Calculated properties

Sn3Ge8Si (#8), C_Ge (site 8 of 8), 1 in 24 by DFT-HSE06 (remark: doubtful: it includes the strain energy of another functional's geometry) -> substitution energy 3.27 eV